Computed values

formula & symmetry & system & method & remark & result \\
\hline
MgZnGa4O8 & F-43m & - & MACE-MPA-0 (machine-learned potential) & - & ΔHf -2.11 eV per atom \\
Cr3MoN2 & Imm2 & on the lattice of Ti3MoN2 & LDA & doubtful & average distance from each atom to its closest neighbor 1.970 Å; avg. NN distance at the Cr site (3 neighbors) 2.057 Å \\
TiNb2N3 & Immm & ε_[001] = +2%, uniaxial & MACE-MPA-0 (machine-learned potential) & - & strain energy 2.303 meV atom⁻¹; uniaxial stress (+ tensile, − compressive) 3.567 GPa \\
InGa3SeS3 & P3m1 & ε_[0001] = -1%, uniaxial & optB88-vdW & - & volume 24.4 Å³/atom \\